Simulation summary

Crystal & Case & Method & Remark & Result \\
\hline
bare tungsten(110) & reaction [CH2O]* + HfI4 → I* + [CH2O]HfI3* at a full inhibitor layer of trimethoxy(propyl)silane (bound by Si(nPr)(OMe)3 → SiC5H13O2* + CH2O* + ½ H2; 2.0 per nm²), 1.48 nm² cell, gas at 10 Pa & transition-state theory on r²SCAN+rVV10 & not checked against measurements; from a constrained structure, not a true saddle; the true top may be higher; with estimated vibrations & log10(ν / s⁻¹) of the reaction out of the adsorbed state at 250 °C 12.1; log10 of the surface reaction rate constant relative to the adsorbed state, k in s⁻¹, T = 250 °C 3.6 \\
methylated amorphous SiO2 (a model of SiOCH), with 2.8 Si-CH3 and 1.4 OH per nm² & reaction O-H* + SiH2(NEt2)2 → O-SiH(NEt2)2* + H2 (SiH2(NEt2)2 = bis(diethylamino)silane), 1.45 nm² cell, gas at 10 Pa & transition-state theory on r²SCAN+rVV10 & this method missed its lab check on sticking probabilities; one patch of a glass that a learned potential made; the slab may have a lower form; with estimated vibrations & log10(ν / s⁻¹) of the reaction out of the adsorbed state at 250 °C 12.0; log10 of the surface reaction rate constant relative to the adsorbed state, k in s⁻¹, T = 250 °C -2.3 \\
bare Mo(110) & reaction Mo(PhEt)2 → C16H19Mo* + H* (by C-H scission; Mo(PhEt)2 = bis(ethylbenzene)molybdenum) at a full inhibitor layer of butylphosphonic acid (bound by BuPO3H2 → PC4H10O3* + ½ H2; 5.9 per nm²), 1.54 nm² cell, gas at 10 Pa & transition-state theory on r²SCAN+rVV10 & not checked against measurements; from a constrained structure, not a true saddle; the inhibitors move aside, over an unknown barrier; with estimated vibrations & log10(ν / s⁻¹) of the reaction out of the adsorbed state at 250 °C 12.5; log10 of the surface reaction rate constant relative to the adsorbed state, k in s⁻¹, T = 250 °C -90.1 \\
amorphous HfO2 with 6.7 OH per nm² & reaction O-H* + HfCp(NMe2)3 → O-Hf(C5H5)(NMe2)2* + HNMe2 (HfCp(NMe2)3 = (cyclopentadienyl)tris(dimethylamido)hafnium) at a full inhibitor layer of butylamine (bound by BuNH2 + OH* → C4H10N* + H2O; 4.2 per nm²), less one molecule per cell,, 1.19 nm² cell, gas at 10 Pa & transition-state theory on r²SCAN+rVV10 & not checked against measurements; a surface atom is drawn up, over an unknown barrier; from a constrained structure, not a true saddle; one patch of a glass that a learned potential made; the top may be a constrained point on the way into the layer; with estimated vibrations & log10(ν / s⁻¹) of the reaction out of the adsorbed state at 250 °C 8.1; log10 of the surface reaction rate constant relative to the adsorbed state, k in s⁻¹, T = 250 °C -5.8 \\
amorphous TiO$_2$ film surface with an areal OH density of 4.1/nm² & reaction MoCl5 → MoCl4* + Cl* at a full inhibitor layer of 3-hexyne (bound by hexyne + H* → C6H11*; 2.7 per nm²), less one molecule per cell,, 1.46 nm² cell, gas at 10 Pa & transition-state theory on r²SCAN+rVV10 & not checked against measurements; an unconfirmed saddle; one patch of a glass that a learned potential made; with estimated vibrations & log10(ν / s⁻¹) of the reaction out of the adsorbed state at 400 °C 11.7; log10 of the surface reaction rate constant relative to the adsorbed state, k in s⁻¹, T = 400 °C 7.9 \\
NH$_2$/NH-terminated amorphous Si$_3$N$_4$ (4.3 NH$_2$/nm², 4.3 NH/nm²) & reaction Ru(tmm)(CO)3 → Ru(tmm)(CO)2* + CO (Ru(tmm)(CO)3 = tricarbonyl(trimethylenemethane)ruthenium) at a full inhibitor layer of butyltrihydroxysilane (bound by Si(nBu)(OH)3 + NH2* → SiC4H11O3* + NH3; 3.4 per nm²), 1.16 nm² cell, gas at 10 Pa & transition-state theory on r²SCAN+rVV10 & not checked against measurements; from a constrained structure, not a true saddle; its edge-sharing tetrahedra may be unusually reactive; one patch of a glass that a learned potential made; the slab has a lower form; with estimated vibrations & log10(ν / s⁻¹) of the reaction out of the adsorbed state at 250 °C 13.5; log10 of the surface reaction rate constant relative to the adsorbed state, k in s⁻¹, T = 250 °C -29.0 \\
amorphous Al$_2$O$_3$ film surface with an areal OH density of 7.2/nm² & reaction Mo(CO)6 → Mo(CO)5* + CO at a full inhibitor layer of hexanethiol (bound by HexSH + OH* → C6H13S* + H2O; 4.5 per nm²), less one molecule per cell,, 1.11 nm² cell, gas at 10 Pa & transition-state theory on r²SCAN+rVV10 & not checked against measurements; from a constrained structure, not a true saddle; one patch of a glass that a learned potential made; the slab has a lower form; with estimated vibrations & log10(ν / s⁻¹) of the reaction out of the adsorbed state at 250 °C 12.3; log10 of the surface reaction rate constant relative to the adsorbed state, k in s⁻¹, T = 250 °C -12.8 \\
amorphous Ta$_2$O$_5$ film surface with an areal OH density of 4.7/nm² & reaction [C4H9S]* + HfCl4 → Cl* + [C4H9S]HfCl3* at a full inhibitor layer of butanethiol (bound by BuSH + OH* → C4H9S* + H2O; 3.1 per nm²), less one molecule per cell,, 1.27 nm² cell, gas at 10 Pa & transition-state theory on r²SCAN+rVV10 & not checked against measurements; an unconfirmed saddle; one patch of a glass that a learned potential made; the slab has a lower form; with estimated vibrations & log10(ν / s⁻¹) of the reaction out of the adsorbed state at 250 °C 13.1; log10 of the surface reaction rate constant relative to the adsorbed state, k in s⁻¹, T = 250 °C 4.8 \\
TiN(111) with a full monolayer of O at the next-layer N lattice sites and 1/3 ML H bonded to O & reaction O-H* + MoOF4 → O-MoF4(OH)*, 0.93 nm² cell, gas at 10 Pa & transition-state theory on r²SCAN+rVV10 & this method missed its lab check on sticking probabilities; crowded by its periodic images; the adsorbed molecule is an ion & log10(ν / s⁻¹) of the reaction out of the adsorbed state at 250 °C 12.5; log10 of the surface reaction rate constant relative to the adsorbed state, k in s⁻¹, T = 250 °C 9.6 \\
bare copper(111) & reaction [C4H4N]* + HfCp(NMe2)3 → NMe2* + [C4H4N]Hf(C5H5)(NMe2)2* (HfCp(NMe2)3 = (cyclopentadienyl)tris(dimethylamido)hafnium) at a full inhibitor layer of pyrrole (bound by pyrrole → C4H4N* + ½ H2; 4.0 per nm²), less one molecule per cell,, 1.48 nm² cell, gas at 10 Pa & transition-state theory on r²SCAN+rVV10 & not checked against measurements; from a constrained structure, not a true saddle; with estimated vibrations & log10(ν / s⁻¹) of the reaction out of the adsorbed state at 250 °C 12.7; log10 of the surface reaction rate constant relative to the adsorbed state, k in s⁻¹, T = 250 °C 4.6 \\
bare Ru(0001) & reaction Ru(tmm)(CO)3 → Ru(tmm)(CO)2* + CO* (Ru(tmm)(CO)3 = tricarbonyl(trimethylenemethane)ruthenium) at a full inhibitor layer of acetic acid (bound by AcOH → C2H3O2* + ½ H2; 7.6 per nm²), 1.57 nm² cell, gas at 10 Pa & transition-state theory on r²SCAN+rVV10 & not checked against measurements; a surface atom is drawn up, over an unknown barrier; from a constrained structure, not a true saddle; its electronic state is in doubt; other bonds change too; with estimated vibrations & log10(ν / s⁻¹) of the reaction out of the adsorbed state at 250 °C 12.5; log10 of the surface reaction rate constant relative to the adsorbed state, k in s⁻¹, T = 250 °C -45.4 \\
model native oxide of Cu: Cu$_2$O(100), bridging OH coverage 5.6 per nm² & reaction Ru(chd)(CO)3 → C9H7O3Ru* + H* (by C-H scission; Ru(chd)(CO)3 = tricarbonyl(1,3-cyclohexadiene)ruthenium), 1.43 nm² cell, gas at 10 Pa & transition-state theory on r²SCAN+rVV10 & this method missed its lab check on sticking probabilities; a lower path may exist; with estimated vibrations & log10(ν / s⁻¹) of the reaction out of the adsorbed state at 250 °C 12.1; log10 of the surface reaction rate constant relative to the adsorbed state, k in s⁻¹, T = 250 °C -5.2 \\